First-principles data

[r2SCAN+rVV10 and r2SCAN] NiP2Se6 (C2, #5): stiffness coefficient c44 = 3.2 GPa, stiffness coefficient c55 = 7.7 GPa, stiffness coefficient c66 = 27.1 GPa, stiffness coefficient c15 = -1.1 GPa, stiffness coefficient c25 = -0.8 GPa, stiffness coefficient c35 = 0.1 GPa
[r2SCAN+rVV10 and r2SCAN] Ba2TeSe5 (Cm): stiffness coefficient c44 = 26.1 GPa, stiffness coefficient c55 = 25.5 GPa, stiffness coefficient c66 = 22.9 GPa, stiffness coefficient c15 = -1.6 GPa, stiffness coefficient c25 = -10.5 GPa, stiffness coefficient c35 = -3.0 GPa
[r2SCAN meta-GGA] BaSrMgWO6 (F-43m, #216): stiffness coefficient c11 = 239 GPa, stiffness coefficient c12 = 91.0 GPa, stiffness coefficient c44 = 97.5 GPa
[r2SCAN+rVV10 and r2SCAN] BaCaMgAsP (Cmc21, #36): stiffness coefficient c11 = 104 GPa, stiffness coefficient c12 = 38.6 GPa, stiffness coefficient c13 = 26.0 GPa, stiffness coefficient c22 = 88.4 GPa, stiffness coefficient c23 = 30.8 GPa, stiffness coefficient c33 = 54.0 GPa
[r2SCAN+U and HSE06] Mn3SnO8 (manganese tin oxide) (P63mc, #186): stiffness coefficient c11 = 288 GPa, stiffness coefficient c12 = 93.0 GPa, stiffness coefficient c13 = 88.7 GPa, stiffness coefficient c33 = 203 GPa, stiffness coefficient c44 = 61.0 GPa
[r2SCAN meta-GGA] Mg3SeS2 (Cc, #9): stiffness coefficient c44 = 17.3 GPa, stiffness coefficient c55 = 17.2 GPa, stiffness coefficient c66 = 23.5 GPa, stiffness coefficient c15 = 9.1 GPa, stiffness coefficient c25 = -8.9 GPa, stiffness coefficient c35 = 0.0 GPa
[r2SCAN meta-GGA] Ca2AsPO7 (Cm, #8): stiffness coefficient c44 = 57.5 GPa, stiffness coefficient c55 = 55.7 GPa, stiffness coefficient c66 = 35.4 GPa, stiffness coefficient c15 = -7.2 GPa, stiffness coefficient c25 = 29.3 GPa, stiffness coefficient c35 = 11.1 GPa
[r2SCAN+rVV10 and r2SCAN] K7TaAs4 (potassium tantalum arsenide) (Pmn21, #31): stiffness coefficient c11 = 30.5 GPa, stiffness coefficient c12 = 17.8 GPa, stiffness coefficient c13 = 10.5 GPa, stiffness coefficient c22 = 39.6 GPa, stiffness coefficient c23 = 11.7 GPa, stiffness coefficient c33 = 30.1 GPa
[r2SCAN meta-GGA] CsMoO3(IO3) (Pna21): stiffness coefficient c11 = 49.6 GPa, stiffness coefficient c12 = 18.0 GPa, stiffness coefficient c13 = 20.5 GPa, stiffness coefficient c22 = 68.6 GPa, stiffness coefficient c23 = 22.4 GPa, stiffness coefficient c33 = 80.6 GPa
[r2SCAN+rVV10 and r2SCAN] Ta3SBr7 (Cm): stiffness coefficient c11 = 117 GPa, stiffness coefficient c12 = 32.1 GPa, stiffness coefficient c13 = 10.8 GPa, stiffness coefficient c22 = 116 GPa, stiffness coefficient c23 = 10.4 GPa, stiffness coefficient c33 = 35.9 GPa
[r2SCAN meta-GGA] Li3AlSiO5 (Pna21, #33): stiffness coefficient c11 = 174 GPa, stiffness coefficient c12 = 60.9 GPa, stiffness coefficient c13 = 50.8 GPa, stiffness coefficient c22 = 146 GPa, stiffness coefficient c23 = 49.8 GPa, stiffness coefficient c33 = 171 GPa
[r2SCAN+U and HSE06] CeSiBO5 (P31): stiffness coefficient c15 = 1.6 GPa
[r2SCAN+rVV10 and r2SCAN] SiAs4Se8 (F-43m): stiffness coefficient c11 = 47.4 GPa, stiffness coefficient c12 = 37.8 GPa, stiffness coefficient c44 = 10.9 GPa
[r2SCAN+rVV10 and r2SCAN] ErAgTe2 (P-421m): stiffness coefficient c11 = 73.3 GPa, stiffness coefficient c12 = 35.8 GPa, stiffness coefficient c13 = 40.7 GPa, stiffness coefficient c33 = 68.2 GPa, stiffness coefficient c44 = 29.3 GPa, stiffness coefficient c66 = 40.5 GPa
[r2SCAN and PBEsol+U] TlMnAs3S6 (P31c, #159): stiffness coefficient c11 = 21.4 GPa, stiffness coefficient c12 = 10.1 GPa, stiffness coefficient c13 = 6.2 GPa, stiffness coefficient c33 = 82.0 GPa, stiffness coefficient c44 = 12.2 GPa, stiffness coefficient c15 = 0.5 GPa
[r2SCAN meta-GGA] 14H-SiC (P3m1): stiffness coefficient c11 = 523 GPa, stiffness coefficient c12 = 111 GPa, stiffness coefficient c13 = 52.1 GPa, stiffness coefficient c33 = 576 GPa, stiffness coefficient c44 = 175 GPa, stiffness coefficient c14 = -0.1 GPa
[r2SCAN and HSE06] Gd3Lu13O24 (gadolinium lutetium oxide) (C2, #5): stiffness coefficient c44 = 80.4 GPa, stiffness coefficient c55 = 60.2 GPa, stiffness coefficient c66 = 76.8 GPa, stiffness coefficient c15 = 0.7 GPa, stiffness coefficient c25 = 0.2 GPa, stiffness coefficient c35 = 0.5 GPa
[r2SCAN meta-GGA] Y2P4O13 (C2221, #20): stiffness coefficient c11 = 154 GPa, stiffness coefficient c12 = 22.2 GPa, stiffness coefficient c13 = 30.2 GPa, stiffness coefficient c22 = 136 GPa, stiffness coefficient c23 = 67.0 GPa, stiffness coefficient c33 = 162 GPa
[r2SCAN meta-GGA] CdSiAsP (Cc): stiffness coefficient c44 = 52.4 GPa, stiffness coefficient c55 = 52.6 GPa, stiffness coefficient c66 = 31.1 GPa, stiffness coefficient c15 = -1.2 GPa, stiffness coefficient c25 = 1.2 GPa, stiffness coefficient c35 = -1.2 GPa
[r2SCAN+U and PBEsol+U] Sr3Cr2TiO9 (strontium chromium titanium oxide) (C2, #5): stiffness coefficient c46 = 5.0 GPa
[r2SCAN+rVV10 and r2SCAN] Li2SnSe3 (Cc): stiffness coefficient c46 = -1.1 GPa
[PBEsol+U] HfNbO4 (hafnium niobium oxide) (I41md, #109): stiffness coefficient c11 = 452 GPa, stiffness coefficient c12 = 32.6 GPa, stiffness coefficient c13 = 179 GPa, stiffness coefficient c33 = 379 GPa, stiffness coefficient c44 = 89.8 GPa, stiffness coefficient c66 = 39.8 GPa
[r2SCAN meta-GGA] intermetallic Zr2Pd2InBi (I-42d, #122): stiffness coefficient c11 = 180 GPa, stiffness coefficient c12 = 88.5 GPa, stiffness coefficient c13 = 87.4 GPa, stiffness coefficient c33 = 175 GPa, stiffness coefficient c44 = 58.4 GPa, stiffness coefficient c66 = 57.8 GPa
[r2SCAN meta-GGA] Hf3Pd4Bi2Sb2 (hafnium palladium bismuth antimonide) (I-42m, #121): stiffness coefficient c11 = 154 GPa, stiffness coefficient c12 = 88.6 GPa, stiffness coefficient c13 = 85.6 GPa, stiffness coefficient c33 = 152 GPa, stiffness coefficient c44 = 47.6 GPa, stiffness coefficient c66 = 55.3 GPa
[r2SCAN+rVV10 and r2SCAN] SrGe3Se4 (Pm): stiffness coefficient c11 = 55.0 GPa, stiffness coefficient c12 = 36.3 GPa, stiffness coefficient c13 = 20.4 GPa, stiffness coefficient c22 = 81.7 GPa, stiffness coefficient c23 = 16.6 GPa, stiffness coefficient c33 = 66.2 GPa
[r2SCAN+rVV10 and r2SCAN] Sr2ZnSbP (Cmc21, #36): stiffness coefficient c11 = 114 GPa, stiffness coefficient c12 = 27.9 GPa, stiffness coefficient c13 = 17.8 GPa, stiffness coefficient c22 = 79.1 GPa, stiffness coefficient c23 = 19.4 GPa, stiffness coefficient c33 = 69.8 GPa
[r2SCAN meta-GGA] Zn2VO3(PO4) (Cm, #8): stiffness coefficient c11 = 147 GPa, stiffness coefficient c12 = 93.2 GPa, stiffness coefficient c13 = 108 GPa, stiffness coefficient c22 = 191 GPa, stiffness coefficient c23 = 120 GPa, stiffness coefficient c33 = 212 GPa
[r2SCAN meta-GGA] Li7SbO6 (R3, #146): stiffness coefficient c15 = 11.5 GPa
[r2SCAN meta-GGA] NaCaSiO3(OH) (P21): stiffness coefficient c11 = 129 GPa, stiffness coefficient c12 = 67.9 GPa, stiffness coefficient c13 = 59.8 GPa, stiffness coefficient c22 = 154 GPa, stiffness coefficient c23 = 54.6 GPa, stiffness coefficient c33 = 149 GPa
[r2SCAN meta-GGA] MgGa2TiO6 (R3): stiffness coefficient c15 = 7.2 GPa
[r2SCAN meta-GGA] Zn5In2S8 (zinc indium sulfide) (I-4m2, #119): stiffness coefficient c11 = 106 GPa, stiffness coefficient c12 = 24.6 GPa, stiffness coefficient c13 = 48.2 GPa, stiffness coefficient c33 = 83.2 GPa, stiffness coefficient c44 = 40.0 GPa, stiffness coefficient c66 = 16.8 GPa
[r2SCAN meta-GGA] BaPt2S3 (barium platinum sulfide) (P41212, #92): stiffness coefficient c11 = 79.3 GPa, stiffness coefficient c12 = 68.5 GPa, stiffness coefficient c13 = 55.3 GPa, stiffness coefficient c33 = 132 GPa, stiffness coefficient c44 = 17.1 GPa, stiffness coefficient c66 = 7.1 GPa